- short-circuited RhAl(001)/Zn0.67Mg0.33O(0001)/RhAl(001) capacitor with a wurtzite film and Al-terminated electrodes, 8 cation planes thick, ordered alloy with zigzag chains of the rarer cation, CsCl-type RhAl strained to fit the film, single domain, at the interface that the polarization points toward: r2SCAN+rVV10 (remark: not checked against measurements; the electrode is strained by up to 5.8%; an interface reacted; the film reconstructed here) areal density of contacts from the film's O to the electrode's Al 7.3 per nm², shortest length of contacts from the film's O to the electrode's Al 1.78 Å, mean length of contacts from the film's O to the electrode's Al 1.81 Å, areal density of contacts from the film's Zn to the electrode's Al 7.3 per nm², shortest length of contacts from the film's Zn to the electrode's Al 2.52 Å, mean length of contacts from the film's Zn to the electrode's Al 2.71 Å